Calculations on trigonal ScCrNbO6 (scandium chromium niobium oxide) (space group P-31c, #163) with r2SCAN+U yield a field gradient Vzz (Sc) of -0.26 ×10²¹ V/m², a field gradient's asymmetry (Sc) of 0.00, a quadrupole coupling size (Sc) of 1.39 MHz, a highest NQR line (Sc) of 0.298 MHz, a field gradient Vzz (Cr) of 8.91 ×10²¹ V/m² and a field gradient's asymmetry (Cr) of 0.00.
With DFT (r2SCAN), we obtain for orthorhombic Ca4Cu3Al intermetallic (space group Pmm2, #25) a formation energy of -0.12 eV per atom.